Simulation summary

Q: What does ωB97M-V/SMD//B3LYP-D4 give for the first intermediate in the aqueous cleavage of the Si-O bond of Si(OH)3-OH by H3PO4 (3 further explicit waters, etchant at 1 mol/L, associative path; at this point: adduct)?
A: The WBI of the Si–O bond to the leaving group is 0.72, the IAO atomic charge at the Si centre is 1.88 e and the IAO-derived partial atomic charge on the O being displaced is -0.92 e.

Task: estimate the ωB97M-V/SMD//B3LYP-D4 result for the second intermediate in the aqueous cleavage of the Si-O bond of Si(OSiH3)(OH)2-OSiH3 (a cluster model of SiO2) by acetic acid (3 further explicit waters, etchant at 1 mol/L, associative path; at this point: adduct).
Answer: WBI of the Si–O bond to the leaving group 0.41, IAO atomic charge at the Si centre 1.87 e and IAO-derived partial atomic charge on the O being displaced -0.85 e